Calculated properties

S substitutional at the Se site of freestanding single-layer 1T-HfSe2 by rev-vdW-DF2 (remark: not checked against measurements) → formation energy when neutral (from α-S and solid Se) -0.46 eV
bare (0001) face of ruthenium, reaction Ru(cymene)(chd) → C16H21Ru* + H* (by C-H scission; Ru(cymene)(chd) = (1,3-cyclohexadiene)(p-cymene)ruthenium) at a full inhibitor layer of acetic acid (bound by AcOH → C2H3O2* + ½ H2; 7.6 per nm²), less one molecule per cell,, 1.57 nm² surface unit cell, gas-phase pressure of 10 Pa by transition-state theory on optB88-vdW//r²SCAN+rVV10 (remark: not checked against measurements; with estimated vibrations) → Arrhenius activation energy of the reaction from the adsorbed state (250 °C) 1.56 eV, log10 of the rate constant of the reaction from the adsorbed state in s⁻¹ (250 °C) -2.8, log10 of the reverse rate constant in s⁻¹ (250 °C) 10.7, log10 of the reaction probability per collision (250 °C) -15.8